DFT results

[rev-vdW-DF2] one Pb atom on free-standing monolayer 1H-TaS2 with one Ta vacancy (remark: not checked against measurements): penetration barrier through the sheet from the landing site = 0.90 eV